DFT results

Calculations on C on N's site next to Mg on Al's site in wurtzite AlN in P63mc (charge +1, spin 1/2, about C1 symmetry, nucleus: N with 4 Al at 1.85 to 1.90 Å, 3.09 Å from the atom with the most spin) with r2SCAN on HSE06 geometries (remark: this charge is never the stable one; in a test radical the isotropic part was over 25% off the all-electron value) yield an isotropic ¹⁴N hyperfine coupling a of 8.31 MHz and an axial ¹⁴N hyperfine coupling b (A∥ = a + 2b) of 2.40 MHz.

Calculations on B$_\text{N}$ in hexagonal BN (at the measured lattice, charge -1, spin 1/2, about C3v symmetry, nucleus: N with 3 B at 1.44 to 1.45 Å, 4.08 Å from the atom with the most spin, mean of 3 alike) with DD-PBE0 on HSE06 geometries yield an isotropic ¹⁴N hyperfine coupling a of 0.40 MHz, an axial ¹⁴N hyperfine coupling b (A∥ = a + 2b) of 0.22 MHz, a quadrupole coupling eQVzz/h of ¹⁴N of -0.15 MHz and a net spin on the atom (in its Voronoi cell) of 0.004 electrons.

Calculations on the Al$_\text{Si}$-N$_\text{O}$ complex in sinoite (Si$_2$N$_2$O) (charge 0, spin 1, about C1 symmetry, nucleus: N with 3 Si at 1.69 to 1.74 Å, 2.74 Å from the atom with the most spin) with DD-PBE0 on HSE06 geometries yield an isotropic ¹⁴N hyperfine coupling a of 0.98 MHz, an axial ¹⁴N hyperfine coupling b (A∥ = a + 2b) of 1.35 MHz, a quadrupole coupling eQVzz/h of ¹⁴N of -1.89 MHz and a net spin on the atom (in its Voronoi cell) of 0.041 electrons.

With PBEsol on HSE06 geometries, we obtain for the C$_\text{Si}$-Hf$_\text{Si}$ complex in β-Si$_3$N$_4$ (charge +1, spin 1/2, about C1 symmetry, nucleus: N with 2 Si at 1.70 to 1.71 Å and 1 Hf at 1.99 Å, 2.67 Å from the atom with the most spin) an isotropic ¹⁴N hyperfine coupling a of 8.04 MHz, an axial ¹⁴N hyperfine coupling b (A∥ = a + 2b) of 7.91 MHz and a net spin on the atom (in its Voronoi cell) of 0.152 electrons.

Calculations on Cd on Ga's site next to interstitial Ga in wurtzite GaN in P63mc (charge +1, spin 1/2, about Cs symmetry, nucleus: N with 4 Ga at 1.94 to 1.95 Å, 5.01 Å from the atom with the most spin, mean of 2 alike) with DFT-HSE06 (remark: this charge is never the stable one) yield an isotropic ¹⁴N hyperfine coupling a of 4.16 MHz, an axial ¹⁴N hyperfine coupling b (A∥ = a + 2b) of 0.41 MHz, a quadrupole coupling eQVzz/h of ¹⁴N of 0.22 MHz, a field-gradient asymmetry η of 0.41, a net spin on the atom (in its Voronoi cell) of 0.009 electrons and a net s spin on the atom (in its PAW sphere) of 0.001 electrons.

With DFT-HSE06, we obtain for the N$_\text{O}$-N$_\text{O}$ complex in cubic Y$_2$O$_3$ (charge -1, spin 1/2, about C2 symmetry, nucleus: N with 4 Y at 2.25 to 2.35 Å, part of the defect and with the most spin, mean of 2 alike) (remark: this charge is never the stable one) an isotropic ¹⁴N hyperfine coupling a of 18.5 MHz, an axial ¹⁴N hyperfine coupling b (A∥ = a + 2b) of 21.7 MHz, a quadrupole coupling eQVzz/h of ¹⁴N of 3.70 MHz, a field-gradient asymmetry η of 0.30, a net spin on the atom (in its Voronoi cell) of 0.473 electrons and a net s spin on the atom (in its PAW sphere) of 0.013 electrons.